DFT results

1. LaMgAlSiN₄ (P3₁): r2SCAN calculated energy gap 2.99 eV
2. Nb₂O₅ (niobium pentoxide) (Pba2): r2SCAN calculated energy gap 2.15 eV; vs lab value: Nb2O5 (U3O8 type): band gap = 3.3 eV
3. TlCoO₂(OH)₂ (Cm): HSE06 calculated energy gap 2.55 eV
4. Zn₉O₈(OH)F (P2₁): HSE06+D3 calculated energy gap 2.62 eV
5. ZnSc3GaAl2O10 (P21/c): r2SCAN calculated energy gap 3.58 eV
6. KLiZnGeAs₄ (I4̄): r2SCAN+rVV10 calculated energy gap 1.42 eV
7. MgAl2Se4 (Pc): HSE06 calculated energy gap 3.76 eV
8. Zn2Hf5O12 (P-1): PBE0 calculated energy gap 6.53 eV
9. pyrochlore holmium pyrogermanate: r2SCAN (remark: 4f levels left out) calculated energy gap 4.17 eV
10. Gd₃BiO₆ (R3̄m): HSE06 calculated energy gap 1.25 eV
11. BaLa₂AlO₄N (I4/mcm): DD-r2SCANH with spin-orbit coupling calculated energy gap 3.19 eV
12. NaBaLaWO₆ (Pnnn): HSE06 calculated energy gap 4.07 eV